Simulation summary

ZnInGaO4 (R3m), As on O's site, ordered model, (1 Ga + 3 Zn)-coordinated O site, neutral, 1 unpaired electron
functional: HSE
As self-force constant along the softest principal axis: 9.6 eV/Å²
As self-force constant in the principal direction of intermediate stiffness: 13.7 eV/Å²
largest eigenvalue of the on-site force-constant matrix of As: 13.8 eV/Å²

beta-Si3N4 (P63/m), As(Si) center, -3 charge state, As relaxes to an interstitial-like position next to the vacated site
functional: r²SCAN
As self-force constant along the softest principal axis: 7.9 eV/Å²
As self-force constant in the principal direction of intermediate stiffness: 15.1 eV/Å²
largest eigenvalue of the on-site force-constant matrix of As: 24.3 eV/Å²